Task: estimate the PET-OMat-S (machine-learned potential) result for a substitutional rhenium impurity at the molybdenum site (next to 5 S and 1 Se) in MoS<sub>3</sub>SeW (Cm, no. 8) (1 out of 4) (remark: doubtful: it includes the strain energy of another functional's geometry).
Answer: substitution energy 1.4 eV